Q: What does DFT (r2SCAN) give for CrPS3 in P31m?
A: The volume per atom is 20 Å³/atom.

Task: estimate the DFT (r2SCAN) result for TaIr2 in Cmcm.
Answer: heat of formation -0.5 eV atom⁻¹